## CsNb3SnSb2 (P-3m1)
r²SCAN+rVV10 results
net magnetization: 0.0 Bohr magnetons per atom

## MgZn3Po4 (P-43m)
r²SCAN+rVV10 results
net magnetization: 0.0 Bohr magnetons per atom

## MgCdIn2As2Te2 (Pmn21)
r²SCAN results
net magnetization: 0.0 Bohr magnetons per atom

## TiNb5Ge6Sb5Te (P4mm)
r²SCAN results
net magnetization: 0.0 Bohr magnetons per atom

## CsSc6Te6Se3 (P-31m)
r²SCAN+rVV10 results
net magnetization: 0.0 Bohr magnetons per atom

## K2InGaS4 (C2/c)
r²SCAN results
net magnetization: 0.0 Bohr magnetons per atom

## NaMo3O2N2 (P21/m)
GGA-PBEsol results
net magnetization: 0.0 Bohr magnetons per atom

## Y2ZrO4F2 (P-3m1)
r²SCAN+rVV10 results
net magnetization: 0.0 Bohr magnetons per atom

## Ti4NiBi2 (I4/mcm)
r²SCAN results
net magnetization: 0.0 Bohr magnetons per atom

## Nb5Te2Br8 (C2/m)
r²SCAN+D4 results
remark: the magnetic order is undecided
net magnetization: 0.0 Bohr magnetons per atom

## Ta2Re (I4/mmm)
r²SCAN results
net magnetization: 0.0 Bohr magnetons per atom

## Hg2InAs2Se6 (P-42c)
r²SCAN+rVV10 results
net magnetization: 0.0 Bohr magnetons per atom

## Sr3Ga3Ge2SbO14 (P321)
r²SCAN results
net magnetization: 0.0 Bohr magnetons per atom

## CsNi12AlTi2O18 (C2/m)
r²SCAN+U results
net magnetization: 0.0 Bohr magnetons per atom

## Na4Ni7O16 (P-1)
GGA-PBEsol results
net magnetization: 0.0 Bohr magnetons per atom

## Ag13Cu10Te3I21 (Pmm2)
r²SCAN+rVV10 results
net magnetization: 0.0 Bohr magnetons per atom

## beta-Tl2TeO3
r²SCAN results
net magnetization: 0.0 Bohr magnetons per atom

## Ge2AsTe3Cl (R-3m)
r²SCAN+D4 results
net magnetization: 0.0 Bohr magnetons per atom

## Ba32Y15IrO48F16 (Cm)
r²SCAN results
net magnetization: 0.0 Bohr magnetons per atom

## CsKAl2Si2 (P4mm)
r²SCAN results
net magnetization: 0.0 Bohr magnetons per atom

## InAlP2 (Pmn21)
HSE results
net magnetization: 0.0 Bohr magnetons per atom

## MgAs2O5 (P-1)
r²SCAN results
net magnetization: 0.0 Bohr magnetons per atom

## orthorhombic GeSe
HSE06+D3 results
net magnetization: 0.0 Bohr magnetons per atom

## Ir3AsP (I4/mmm)
r²SCAN results
net magnetization: 0.0 Bohr magnetons per atom